According to DFT-r2SCAN, the Zr3NiIr2GaAl2 (011) surface (space group Amm2) (outermost layer half a plane of Ga, subsurface ZrNiAl and, on the other side, outermost layer half a plane of Ga, subsurface Ir) has an averaged surface energy E_surf of 2.10 J/m^2 and a mean direction-averaged surface stress (tensile positive) of 0.9 N/m.
According to DFT-r2SCAN, the eta-Ti3NiAl2O (110) surface (outermost layer half a plane of Al, subsurface 2 Ti and, on the other side, outermost layer half a plane of Al, subsurface Ti2NiAl2O) has an averaged surface energy E_surf of 2.23 J/m^2 and a mean direction-averaged surface stress (tensile positive) of 1.9 N/m.